| compound | case | functional | IAO partial charge of Ba [e] | IAO charge of oxalate [e] | mean q_IAO per H₂O ligand [e] | IAO partial charge of the OH ligand [e] | IAO partial charge of the most positively charged hydrogen atom [e] |
|---|---|---|---|---|---|---|---|
| [Ba(C2O4)(OH)(H2O)6]⁻ dissolved in water | distorted dodecahedral, singlet, ligand bound by 1 carboxyl O; ligand, in any protonation state: oxalate | ωB97M-V/SMD//B3LYP-D4 with no outer waters | 1.83 | -1.76 | -0.04 | -0.82 | 0.423 |